According to B2GP-PLYP-D3(BJ)//ωB97X-D3(BJ), the gas-phase dissociative ionization e⁻ + SiMe(SiH3) → SiMe + SiH3⁺ + 2 e⁻ (remark: not checked against measurements) has a thermochemical threshold energy at 0 K of 10.55 eV.
At the DD-r²SCAN level, Tc on Mg's site in MgO (space group Fm-3m) (in its lowest form at each charge) (remark: the supercell may bias an open shell's anisotropy; not checked against measurements) shows a slope of the formation energy with tensile biaxial strain in the (001) plane (charge +1, Fermi level at the valence band top, minimum over orientations) of -70 meV/%, a slope of the formation energy with tensile biaxial strain in the (001) plane (charge +1, Fermi level at the valence band top, maximum over orientations) of -41 meV/%, a slope of the formation energy with tensile strain under uniaxial stress along [110] (charge +1, Fermi level at the valence band top, minimum over orientations) of -33 meV/% and a slope of the formation energy with tensile strain under uniaxial stress along [110] (charge +1, Fermi level at the valence band top, maximum over orientations) of -19 meV/%.
At the RPBE//rev-vdW-DF2 level, H2 dissociation (H2* → 2 H*) on Rh(111) with 9.9 preadsorbed CO per nm² (lateral cell area: 1.01 nm²) (remark: not checked against measurements) shows a reaction energy (each species adsorbed separately) of -0.62 eV.
According to HSE06 on r²SCAN geometries, an O atom (bonded to 2 In and 2 Zn; 3.34 Å from the defect) at interstitial H (charge -1; as H on metal; nearest metals Zn at 1.6 Å, Zn at 1.8 Å, In at 2.6 Å, In at 2.8 Å and Zn at 3.2 Å) in amorphous oxide of In and Zn in the atomic ratio 1:1 (remark: such values missed their lab check; a learned potential made the glass; usually not the lowest form at this charge; includes a lasting rearrangement of the glass) has a quadrupole coupling C_Q of ¹⁷O of 2.39 MHz.
According to r²SCAN+rVV10, the reaction H* + H* → H2(g) (recombinative desorption) at the two atoms of one dimer (Si-H and Si-H) on otherwise clean Si(001)-2×1, with one P atom just under the site (2.36 nm² cell) (remark: this method missed its lab check on barriers) has an activation barrier of 2.65 eV and a reverse barrier (from the adsorbed products) of 0.56 eV.
According to r2SCAN meta-GGA, substitutional N_O in the a-ZrO2-based stack between TiN(001) electrodes, O excess 5.2 nm⁻² (N = 8.6×10¹³ cm⁻², 2.0 Å from the electrode's outermost plane at interface 1, site with 1 Ti and 2 Zr bonds) (remark: one site in one model; not checked against measurements) has a formation energy at the electrode's Fermi level (against N2 molecules and O2 molecules) of 3.63 eV.
According to ωB97M-V//ωB97X-D3(BJ), gaseous AlFBr (name: bromofluoroaluminium) (remark: not checked against measurements) has a vertical ionization energy of 8.84 eV, a vertical electron affinity of 1.91 eV, an adiabatic electron affinity of 2.39 eV and an anion vertical detachment energy of 2.83 eV.
At the CCSD(T)//PBE0-D3(BJ) level, the gas-phase reaction GaCl2(dmp) → GaCl2 + dmp (dmp: 3-dimethylaminopropyl) (remark: not checked against measurements) shows a bond dissociation enthalpy at 298 K of 423.3 kJ/mol.
At the PBE0-D3(BJ)/SMD//B3LYP-D4 level, Nb–N bond cleavage in NbO(OH)2-NHNbO(OH)2 (a cluster model of the oxidized niobium nitride surface) by F⁻ in aqueous solution (3 extra explicit H2O, [etchant] = 1 M, incoming ligand coordinates to the metal first) (remark: this method missed its lab check; the change with temperature is unreliable; the vibrations don't confirm a saddle; the metal has fewer neighbors than in many solids, so may react far more easily than its film; the metal may hold too few waters; ωB97M-V's barriers on metals are below measured ones; forms with a further bridge, which can be much lower, were left out) shows a log10 of the Eyring rate per bond in s⁻¹ (80 °C, 1 mol/L of etchant) of 6.4.
According to DD-PBE0, interstitial O in amorphous InGaZnO4 (at a site where it rests at charge 0 as a peroxide ion, with O bonded to In at 2.12 Å, In at 2.16 Å, and O bonded to In at 2.11 Å) (remark: a learned potential made the glass; not checked against measurements, and a related check on crystals missed; one site in one model) has a transition level below conduction band (0/-2) of 1.49 eV and a transition level above valence band (0/-2) of 2.02 eV.
According to r²SCAN+rVV10, wurtzite-type GaN with zinc substituted on 8.33% and titanium on 8.33% of the cation sites ((0001) film, biaxial strain ε = -2%, one quasi-random cation arrangement in a Ga40Zn4Ti4N48 cell) has an effective coordination number of Ga of 4.0, a mean bond length of Ga of 1.925 Å, an effective coordination number of Zn of 4.0, a mean bond length of Zn of 1.999 Å, an effective coordination number of Ti of 4.0 and a mean bond length of Ti of 1.913 Å.
According to r²SCAN-D4//ωB97X-D3(BJ), electron-impact cracking of IrH2Cl2 gas to IrH2Cl⁺ + Cl + 2e⁻ (remark: not checked against measurements) has a thermochemical threshold energy at 0 K of 12.64 eV.